Simulation summary

Compound; Space group; System; Method; Result
α-Ga2O3; R-3c; interstitial H, charge +1; GGA-PBEsol; "distance from H to Ga (the 2nd nearest Ga) 2.22 Å; stretching force constant between H and Ga (the 2nd nearest Ga) 3.1 eV/Å²; distance from H to O (the 3rd nearest O) 2.31 Å; stretching force constant between H and O (the 3rd nearest O) -0.4 eV/Å²; distance from H to Ga (the 3rd nearest Ga) 2.41 Å; stretching force constant between H and Ga (the 3rd nearest Ga) 2.0 eV/Å²"
GaP (gallium monophosphide); -; point defect H_P, charge state +2, H relaxed off-center; GGA-PBEsol; "distance from H to Ga (the nearest Ga among the neighbors of H and of its starting site) 1.66 Å; distance from H to Ga (the 2nd to 4th nearest Ga among the neighbors of H and of its starting site) 3.03 Å"